Q: What does PBEsol+D3 give for BSiPN4 (R3)?
A: The E_form is -1.10 eV/atom.

Task: estimate the SevenNet-l3i5 (machine-learned potential) result for SrZnGa2Sn (Imm2).
Answer: E_form -0.38 eV/atom